When Cl on O's site in amorphous InGaZnO4 of low density (5.53 g/cm³) (charge -1, as a chloride ion, with two electrons trapped near it, with Cl bonded to In at 2.53 Å) is calculated with DFT (r2SCAN) (remark: a learned potential made the glass; in a larger cell the conduction band may take its electrons; the ion has left its site, so it's more like an interstitial near a neutral vacancy), the highest harmonic LVM wavenumber of the defect in a rigid host is 226 1/cm and the AIM charge q(Cl) of that atom is -0.70 e.